First-principles data

At the r2SCAN with HSE06 band edges level, As on Si's site in Y2Si2O7 in P21/m (site 2e at 0.71 0.25 0.13) shows a (+1/−1) transition level above the valence band of 3.45 eV and a (+1/−1) transition level below the conduction band of 3.62 eV. According to DFT-HSE06, Sn on In's site in InGa3As4 in P-43m (remark: further charges may be stable) has a (+1/0) donor level above the valence band of 1.00 eV and a (+1/0) donor level below the conduction band of 0.00 eV. At the DFT-HSE06 level, the Cl(O) defect in scheelite HfGeO₄ shows a (+1/−1) transition level above the valence band of 4.85 eV and a (+1/−1) transition level below the conduction band of 1.39 eV. At the DD-RSH-CAM level, the Hᵢ defect in Zn₄O(AsO₄)₂ in #14 (remark: further charges may be stable) shows a (+1/−1) transition level above the valence band of 5.61 eV and a (+1/−1) transition level below the conduction band of 0.11 eV. At the DFT-HSE06 level, the Hᵢ defect in hexagonal GaTe shows a (+1/−1) transition level above the valence band of 0.37 eV and a (+1/−1) transition level below the conduction band of 0.52 eV. At the DFT-HSE06 level, the Ca(Ga)-Vac(Ga) associate in wurtzite GaN (remark: Ca_Ga–v_Ga(+2) can rearrange into a lower defect; the host may rearrange around Ca_Ga–v_Ga(+2); Ca_Ga–v_Ga(+1) can rearrange into a lower defect; the host may rearrange around Ca_Ga–v_Ga(+1); Ca_Ga–v_Ga can rearrange into a lower defect) shows a (+2/+1) double donor level above the valence band of 0.38 eV and a (+2/+1) double donor level below the conduction band of 2.81 eV. At the r2SCAN with HSE06 band edges level, Ge on Sc's site in thortveitite-type Sc2Ge2O7 in C2/m (remark: The perfect crystal gains by a distortion that a defect or a carrier set off in another calculation, so it is probably unstable at 0 K, and these numbers are for the undistorted form) shows a (+1/−1) transition level above the valence band of 4.05 eV and a (+1/−1) transition level below the conduction band of 2.28 eV. According to DFT-HSE06, the C(P) defect in RhSbP in #14 has a (0/−1) acceptor level above the valence band of 0.00 eV and a (0/−1) acceptor level below the conduction band of 0.73 eV. According to DFT-HSE06, O vacancy in Cs3Y(PO4)2 in P21 (site 2a at 0.43 0.32 0.99) (remark: further charges may be stable) has a (+2/0) transition level above the valence band of 2.84 eV and a (+2/0) transition level below the conduction band of 3.42 eV. According to r2SCAN+rVV10 with HSE06 band edges, the Nb(Zr) defect in Cu₂ZrTe₃ in #12 has a (+1/0) donor level above the valence band of 0.11 eV and a (+1/0) donor level below the conduction band of 0.18 eV. According to DFT-HSE06, the Al(Zn) defect in MgCdZn₂Te₄ in #121 has a (+1/0) donor level above the valence band of 2.22 eV and a (+1/0) donor level below the conduction band of 0.02 eV. At the r2SCAN+rVV10 with HSE06 band edges level, the Vac(Se) defect in SrLaAuSe₂S in #63 (remark: further charges may be stable) shows a (+2/0) transition level above the valence band of 0.47 eV and a (+2/0) transition level below the conduction band of 1.62 eV.